Within DFT (r2SCAN), Sb_Sn in MgSnF₆ in R-3 (site fraction 1/4) (remark: doubtful: differences from other cells or methods may come from unequal k-meshes, smearings or other settings) is found to have a highest spin moment of any atom of 0.246 μB.
Within vdW-DF2, the (100) CuAl₂AsSe₂ surface in I-4m2 (7.9 Å thick) is found to have an electron affinity χ of 4.5 eV.
LiCrBr₄ in P2/m was studied in PBEsol+SOC, where its net magnetization equals 0.5 μ_B/atom.
Within N12, the (100) ScZr₇ surface in Immm (7.8 Å thick) (remark: doubtful: it includes the strain energy of another functional's geometry) is found to have a surface energy γ of 2.0 J m-2.
the (110) Y₂PtAl surface in P4/mmm (12.5 Å thick) was studied in r²SCAN+D3(BJ)+SOC, where its electronic density of states near the Fermi level (within about 0.2 eV) equals 0.587 states/eV per atom.
Ba₂ZnPAs in P2₁/m was studied in hybrid DFT (HSE06), where its calculated energy gap equals 1.0 eV.
the (001) Ti₃ZnAl surface in Cmcm (7.8 Å thick) was studied in DFT (r2SCAN), where its electronic density of states near the Fermi level (within about 0.2 eV) equals 1.185 states/eV per atom.
Within TM, V_Ti⁰ (site 2 of 2) in TiMoSeTe₃ in P3m1 (vs. pure elements, 36 atoms/cell) (remark: doubtful: it includes the strain energy of another functional's geometry) is found to have a ΔE_f of 3.4 eV.